| crystal | space group | system | theory | near-Fermi-level density of states (DOS, window half-width ≈ 0.4 eV) [states/eV per atom] |
|---|---|---|---|---|
| orthorhombic Mg$_5$Sc$_6$Al | Cmmm | neutral scandium vacancy (next to 2 Al, 6 Mg and 6 Sc), 36-atom host supercell | r²SCAN+rVV10 | 0.915 |
| hexagonal BaFe$_2$Al$_9$ | P6/mmm | - | GGA-PBEsol | 0.597 |
| orthorhombic Cr$_3$C$_2$ | Cmcm | antimony atom occupying a chromium lattice site (site 1 of 2), 1 in every 18 substituted | r²SCAN+rVV10 | 0.741 |
| orthorhombic LaIrPtGa$_2$ | Cmme | copper atom occupying a platinum lattice site, 1 in every 6 substituted | optB88-vdW | 0.506 |